θ-aluminium oxide (space group #12), Al vacancy, charge +2, spin 3/2, on the Al site with 4 O at a mean 1.77 Å, about C1 symmetry, nucleus: Al with 6 O at 1.85 to 2.00 Å, 1.9 Å from the atom with the most spin, mean of 2 alike by PBEsol on HSE06 geometries (remark: a lower, rearranged state exists; the state is in doubt; the ground state is unsure; the isotropic part lacks core polarization) → ²⁷Al isotropic hyperfine coupling constant -7.93 MHz, ²⁷Al dipolar hyperfine coupling b (A∥ = a_iso + 2b) 0.35 MHz
wurtzite aluminum nitride (space group #186), Al interstitial, charge +2, spin 1/2, about C3v symmetry, nucleus: Al with 3 N at 1.83 Å and 6 Al at 2.41 Å, part of the defect and with the most spin by DD-PBE0 on HSE06 geometries (remark: this charge is never the stable one; the isotropic part lacks core polarization) → ²⁷Al isotropic hyperfine coupling constant 1028 MHz, ²⁷Al dipolar hyperfine coupling b (A∥ = a_iso + 2b) 48.3 MHz